Computed values

Compound  Symmetry  System  Theory  Result  expt.
Pd3HfSe5  R3  -  r2SCAN  density of electronic states g(E) within roughly 0.2 eV on either side of the Fermi level 0.258 states/eV per atom; shear modulus (VRH average) 29.89 GPa; Hill-averaged Young's modulus 80.16 GPa; single-crystal elastic constant C11 139.3 GPa; single-crystal elastic constant C12 67.69 GPa; single-crystal elastic constant C13 70.28 GPa  -
NbWV2Si4  Pmm2  -  r2SCAN  density of electronic states g(E) within roughly 0.2 eV on either side of the Fermi level 0.517 states/eV per atom  -
AgBrCl  P2_1/m  ε_[010] = +1%, uniaxial  rev-vdW-DF2  density of electronic states g(E) within roughly 0.2 eV on either side of the Fermi level 0.717 states/eV per atom  -
BaMg3La2  P4/mmm  uniaxially strained by -4.5% along [110], zero transverse strain  r²SCAN+D3(BJ)-ATM+SOC  density of electronic states g(E) within roughly 0.2 eV on either side of the Fermi level 0.870 states/eV per atom; strain energy 14.05 meV/atom; stress along the uniaxial loading direction (positive for tension) -3.039 GPa  -
HgSnSe  Cmme  at p = 3 GPa  HSE06  density of electronic states g(E) within roughly 0.2 eV on either side of the Fermi level 0.105 states/eV per atom  -
Ti4ZnSiC2  P-6m2  -  rSCAN  density of electronic states g(E) within roughly 0.2 eV on either side of the Fermi level 0.438 states/eV per atom  -
Mg2Ni3Si Laves phase  -  -  LDA  density of electronic states g(E) within roughly 0.2 eV on either side of the Fermi level 0.372 states/eV per atom  -
Sc3NiGa3Ge2  P-62m  -  HSE06  density of electronic states g(E) within roughly 0.2 eV on either side of the Fermi level 0.405 states/eV per atom  -
Sc2Ni2Ge  Immm  +3% biaxial strain in the (010) plane  HSE03  density of electronic states g(E) within roughly 0.2 eV on either side of the Fermi level 0.486 states/eV per atom; strain energy 18.87 meV/atom; average in-plane normal stress (+ tensile, − compressive) 6.269 GPa  -
Ti3SSe5  P3m1  at 2 GPa  r²SCAN+D3(BJ)  density of electronic states g(E) within roughly 0.2 eV on either side of the Fermi level 0.242 states/eV per atom  -
LaYCu2Si2  P-3m1  -  HSE06  density of electronic states g(E) within roughly 0.2 eV on either side of the Fermi level 0.211 states/eV per atom  -
Zr4N3  R-3m  lattice fixed to that of Ti4N3  HSE06  density of electronic states g(E) within roughly 0.2 eV on either side of the Fermi level 0.364 states/eV per atom  -
Li2MgSnTe4  P2/m  -  r²SCAN+SOC  density of electronic states g(E) within roughly 0.2 eV on either side of the Fermi level 0.373 states/eV per atom  -
Sn2Ge5Pb  R3m  -  HSE06  density of electronic states g(E) within roughly 0.2 eV on either side of the Fermi level 0.066 states/eV per atom  -
W2Cr3Si  Amm2  -  PBEsol  density of electronic states g(E) within roughly 0.2 eV on either side of the Fermi level 0.693 states/eV per atom; shear modulus (VRH average) 107.6 GPa; Hill-averaged Young's modulus 285.0 GPa; νH 0.325; vL (polycrystal) 5.904 km s⁻¹; polycrystalline shear wave velocity 3.007 km s⁻¹  -
Fe3CoPd2  P4/mmm  -  PBEsol  density of electronic states g(E) within roughly 0.2 eV on either side of the Fermi level 0.898 states/eV per atom; spin polarization P close to the Fermi level -68.03 %; shear modulus (VRH average) 83.65 GPa; Hill-averaged Young's modulus 220.2 GPa; single-crystal elastic constant C11 321.5 GPa; single-crystal elastic constant C12 94.40 GPa  -
FeCo4Ge3  P4/mmm  -  HSEsol  density of electronic states g(E) within roughly 0.2 eV on either side of the Fermi level 0.186 states/eV per atom; spin polarization P close to the Fermi level 42.48 %; maximum site-projected spin moment 3.355 μB  -
awaruite (Ni3Fe)  -  biaxial ε∥ = +1.2%, (001) plane  HSE06  density of electronic states g(E) within roughly 0.2 eV on either side of the Fermi level 0.165 states/eV per atom; spin polarization P close to the Fermi level 33.21 %; maximum site-projected spin moment 3.576 μB; strain energy 2.334 meV/atom; average in-plane normal stress (+ tensile, − compressive) 2.754 GPa  unstrained Ni3Fe (Cu3Au type, Pm-3m): ordered moment 2.97 μB (for Fe, ordered, neutron diffraction)
VRuGa  I4mm  -  r2SCAN  density of electronic states g(E) within roughly 0.2 eV on either side of the Fermi level 0.461 states/eV per atom; average electron speed at the Fermi level 3.457 10⁵ m/s; directionally averaged bare plasma frequency 3.413 eV; free-carrier plasma energy in the ab plane 3.527 eV; bare c-axis plasma frequency ωp,c 3.173 eV; (ρλ)_avg over directions 17.04 10⁻¹⁶ Ω m²  -
MoPt  Pmma  -  vdW-DF3-opt2  density of electronic states g(E) within roughly 0.2 eV on either side of the Fermi level 0.752 states/eV per atom; average electron speed at the Fermi level 3.689 10⁵ m/s  -
YPt2B2C  I4/mmm  -  MS2  density of electronic states g(E) within roughly 0.2 eV on either side of the Fermi level 0.324 states/eV per atom  -
Ca2Sb  P4/nmm  lattice fixed to that of Y2Sb  HISS  density of electronic states g(E) within roughly 0.2 eV on either side of the Fermi level 0.802 states/eV per atom  -
L21 TiCu2Al  -  ε_[110] = -3%, uniaxial  HISS  density of electronic states g(E) within roughly 0.2 eV on either side of the Fermi level 0.314 states/eV per atom; average electron speed at the Fermi level 6.589 10⁵ m/s; strain energy 6.538 meV/atom; stress along the uniaxial loading direction (positive for tension) -4.969 GPa  -
Zr3Ru  Immm  -  optB86b-vdW  density of electronic states g(E) within roughly 0.2 eV on either side of the Fermi level 0.996 states/eV per atom; average electron speed at the Fermi level 3.470 10⁵ m/s  -